First-principles data

a single Sb adatom on Ir(100) by r2SCAN+rVV10 (remark: not checked against measurements) → atomic adsorption energy with respect to the isolated atom (negative means binding) -5.930 eV